Simulation summary

## reaction HCOOH* → HCO* + OH* on Ru(0001) precovered with 1.9 (MeCp) per nm², A = 1.59 nm²
rev-vdW-DF2 results
remark: this method missed its lab check on clean surfaces' barriers
activation barrier from the adsorbed reactant: 0.30 eV

## reaction Rh(EtCp)(chd)* → Rh(chd)* + (EtCp)* on Rh(111) precovered with 5.7 NH per nm², 1.57 nm² cell, chd: 1,3-cyclohexadiene
rev-vdW-DF2 results
remark: this method missed its lab check on clean surfaces' barriers; DFT didn't follow the whole path
activation barrier from the adsorbed reactant: 2.03 eV
energy of the transition state relative to the gas-phase reactant: 1.03 eV

## reaction Cu(dmap)2* → Cu(dmap)* + dmap* on Al-terminated θ-CuAl2(001) precovered with 2.7 C2H5 per nm², 1.83 nm² cell, dmap: 1-dimethylamino-2-propoxide
r2SCAN+rVV10//rev-vdW-DF2 results
remark: the same calculation in rev-vdW-DF2 missed its lab check on clean surfaces' barriers; the surface itself rearranges; an adsorbed state may be short-lived; the saddle has no imaginary mode on a rigid slab
activation barrier from the adsorbed reactant: 0.05 eV

## reaction Ni(CH3C(O)CHC(CH2)O)(acac)* → Ni(acac)* + CH3C(O)CHC(CH2)O* on Al-terminated NiAl(100), acac: acetylacetonate
optB88-vdW//rev-vdW-DF2 results
remark: the same calculation in rev-vdW-DF2 missed its lab check; the barrier may be far too high, as the path may not begin at the reactant's lowest pose
activation barrier from the adsorbed reactant: 0.77 eV

## reaction Hf(CH3O)(MeCp)2* → Hf(CH3O)(MeCp)* + (MeCp)* on Hf/N-terminated HfN(100)
optB88-vdW//rev-vdW-DF2 results
remark: the same calculation in rev-vdW-DF2 missed its lab check; only an estimate, as no saddle converged
activation barrier from the adsorbed reactant: 0.12 eV

## AlH3–N(CH3)3 bond cleavage in adsorbed AlH3(N(CH3)3) on Mo(110) precovered by 8.0 Cl/nm², giving AlH3* + N(CH3)3*, A = 1.12 nm²
RPBE//rev-vdW-DF2 results
remark: the layer rearranges into a higher form than its reference, and a lower one may exist; it may split as it lands; the barrier may be too high, as the path starts above the reactants' lowest state; only an estimate, as no saddle converged
activation barrier from the adsorbed reactant: 1.56 eV

## reaction NiCp2* → Ni(Cp)* + (Cp)* on Ni/Si-terminated NiSi(111) precovered with 2.6 N(CH3)2 per nm², A = 1.54 nm²
RPBE//rev-vdW-DF2 results
remark: only an estimate, as no saddle converged; the reactant is unbound in this method, so this means little
activation barrier from the adsorbed reactant: 1.55 eV

## CHCHCH* fragmentation step giving C2H2* + CH* on a CoSi2(110) slab with an Co/Si mixed termination
rev-vdW-DF2 results
remark: this method missed its lab check; the barrier may be too low, as DFT didn't follow the whole path; a much lower path may exist
activation barrier from the adsorbed reactant: 2.21 eV

## reaction Pt(CH3)2(CO)2* → Pt(CH3)(CO)2* + CH3* on Si-terminated PtSi(011) (axes b < a < c) precovered with 3.8 N(CH3)2 per nm², A = 1.58 nm²
r2SCAN+rVV10//rev-vdW-DF2 results
remark: the same calculation in rev-vdW-DF2 missed its lab check on clean surfaces' barriers
activation barrier from the adsorbed reactant: 0.48 eV
energy of the transition state relative to the gas-phase reactant: -0.71 eV
energy of the transition state less that on the clean surface, both relative to the gas: 0.67 eV

## the reaction SiH3Cl* → SiH2Cl* + H* on Co/Si-terminated CoSi(100) precovered with 3.4 CO per nm², 1.17 nm² cell
r2SCAN+rVV10//rev-vdW-DF2 results
remark: the same calculation in rev-vdW-DF2 missed its lab check on clean surfaces' barriers; it may split as it lands; the slab's lower magnetic state isn't used
activation barrier from the adsorbed reactant: 0.36 eV

## AlH(CH3)Cl* → Al(CH3)Cl* + H* step on a η2-CuAl(001) slab with Al/Cu termination, Miller indices referred to axes b < c < a
r2SCAN+rVV10//rev-vdW-DF2 results
remark: the same calculation in rev-vdW-DF2 missed its lab check
activation barrier from the adsorbed reactant: 0.86 eV
energy of the transition state relative to the gas-phase reactant: -1.41 eV

## the reaction TiCpCl3* → TiCl3* + (Cp)* on Si-terminated C54-TiSi2(111) precovered with 8.8 Si per nm², 1.36 nm² cell
r2SCAN+rVV10//rev-vdW-DF2 results
remark: the same calculation in rev-vdW-DF2 missed its lab check on clean surfaces' barriers
activation barrier from the adsorbed reactant: 1.55 eV
energy of the transition state relative to the gas-phase reactant: 0.96 eV

## WOF4* dissociation into WOF3* and F* on the Si-terminated (112) surface of tetragonal WSi2 with 5.6 preadsorbed I atoms per nm², A = 1.24 nm²
optB88-vdW//rev-vdW-DF2 results
remark: the same calculation in rev-vdW-DF2 missed its lab check on clean surfaces' barriers; the surface itself rearranges; the layer has a lower arrangement that the search missed; the layer rearranges into a higher form than its reference, and a lower one may exist; may include a further rebuilding of the surface
activation barrier from the adsorbed reactant: 1.05 eV

## the reaction SiBr2I2* → SiBrI2* + Br* on Si-terminated Mo5Si3(110)
r2SCAN+rVV10//rev-vdW-DF2 results
remark: the same calculation in rev-vdW-DF2 missed its lab check; a much lower path may exist; DFT didn't follow the whole path
activation barrier from the adsorbed reactant: 1.76 eV
energy of the transition state relative to the gas-phase reactant: -0.65 eV

## the reaction Ni(CH2CHCH2)2* → Ni(CH2CHCH2)* + CH2CHCH2* on Si-terminated NiSi2(111) precovered with 5.2 CH3 per nm², 1.15 nm² cell
r2SCAN+rVV10//rev-vdW-DF2 results
remark: the same calculation in rev-vdW-DF2 missed its lab check on clean surfaces' barriers; the barrier may be too high, as the path starts above the reactants' lowest state; the saddle has no imaginary mode on a rigid slab
activation barrier from the adsorbed reactant: 0.46 eV
energy of the transition state relative to the gas-phase reactant: -1.44 eV
energy of the transition state less that on the clean surface, both relative to the gas: 1.58 eV

## decomposition of SiHCl3* to SiHCl2* + Cl* over silicon-terminated NbSi2(10-12) with preadsorbed fluorine (11.7 atoms/nm²), A = 1.53 nm²
r2SCAN+rVV10//rev-vdW-DF2 results
remark: the same calculation in rev-vdW-DF2 missed its lab check on clean surfaces' barriers; the surface itself rearranges; the layer rearranges into a lower form than its reference; the layer has a lower arrangement that the search missed; the barrier may be too high, as the path starts above the reactants' lowest state; counts from the reactant's rearranged layer; the top may be too high, as its layer is in a higher form than the reactant's; may include a further rebuilding of the surface
activation barrier from the adsorbed reactant: 1.71 eV

## Ru(CH3CH(CH2)CH3)Cl(CO)3(ad) → RuCl(CO)3(ad) + CH3CH(CH2)CH3(ad) on RuAl(110) (Al/Ru termination)
rev-vdW-DF2 results
remark: this method missed its lab check; a ligand is bound by another atom than usual; only an estimate, as no saddle converged
activation barrier from the adsorbed reactant: 1.74 eV

## reaction SiH2SiH2* → 2 SiH2* on Ni-terminated δ-Ni2Si(100) (axes b < a < c) precovered with 2.9 PF3 per nm², A = 1.05 nm²
optB88-vdW//rev-vdW-DF2 results
remark: the same calculation in rev-vdW-DF2 missed its lab check on clean surfaces' barriers; the layer rearranges into a higher form than its reference, and a lower one may exist; an earlier saddle may be higher
activation barrier from the adsorbed reactant: 0.96 eV
reverse activation barrier from the separately adsorbed products: 0.65 eV
energy of the transition state less that on the clean surface, both relative to the gas: 0.55 eV

## AlCl2I(ads) → AlCl2(ads) + I(ads) on Al-terminated D023-ZrAl3(110)
optB88-vdW//rev-vdW-DF2 results
remark: the same calculation in rev-vdW-DF2 missed its lab check; the saddle is mainly another motion than the bond's breaking
activation barrier from the adsorbed reactant: 0.01 eV
energy of the transition state relative to the gas-phase reactant: -2.31 eV

## formation of ring-opened SiOCH(CH2N(CH3)2)(CH3)* from cyclo[CH(CH3)CH2N(CH3)2SiO]* on Ni(111)
optB88-vdW//rev-vdW-DF2 results
remark: the same calculation in rev-vdW-DF2 missed its lab check; the surface itself rearranges; further bonds break past the saddle
activation barrier from the adsorbed reactant: 2.45 eV

## SiHCl3* dissociation into SiCl3* and H* on the Si-terminated (112) surface of tetragonal MoSi2 with 19.4 preadsorbed Mo atoms per nm², A = 1.24 nm²
rev-vdW-DF2 results
remark: this method missed its lab check on clean surfaces' barriers; an adsorbed state may be short-lived; it may split as it lands; the path may rise further; only an estimate, as no saddle converged; further bonds break past the saddle
activation barrier from the adsorbed reactant: 0.28 eV

## the reaction cyclo[C(CH3)N(CH3)SiHN(CH3)]* → SiHN(C(CH3)(NCH3))(CH3)* on Co(0001)
RPBE//rev-vdW-DF2 results
remark: DFT didn't follow the whole path
activation barrier from the adsorbed reactant: 0.25 eV

## decomposition of surface-bound H2 to 2 surface-bound hydrogen atoms on Ir(211) already carrying 14.6 F per nm², A = 1.09 nm²
RPBE//rev-vdW-DF2 results
remark: the layer has a lower arrangement that the search missed; the layer rearranges into a higher form than its reference, and a lower one may exist; getting through the layer probably has a higher barrier
activation barrier from the adsorbed reactant: 0.64 eV
energy of the transition state relative to the gas-phase reactant: 0.64 eV

## reaction Mo((CH3)3CNH)((CH3)3CN)(NH)* → Mo((CH3)3CNH)((CH3)3CN)N* + H* on Mo/N-terminated β-Mo2N(001)
rev-vdW-DF2 results
remark: this method missed its lab check
activation barrier from the adsorbed reactant: 0.89 eV